Calculated properties

* monoclinic Mg3 Pt7 (No. 12), (100)-oriented surface, 20.8 Å slab: DFT-PBEsol electronic density of states near the Fermi level (within about 0.2 eV) 0.641 states/eV per atom
* tetragonal Mo1 W6 (No. 139), (100)-oriented surface, 4.7 Å slab: PET-MAD-S 1.6 (machine-learned potential) E$_{surf}$ 4.29 J m⁻²
* orthorhombic Mn1 N3 Sr3 (No. 63): AM05 largest atomic spin magnetic moment 1.532 μ_B
* tetragonal La1 Mg5 Y2 (No. 139), (100)-oriented surface, 10.6 Å slab: DFT-HSE06 electronic density of states near the Fermi level (within about 0.2 eV) 0.867 states/eV per atom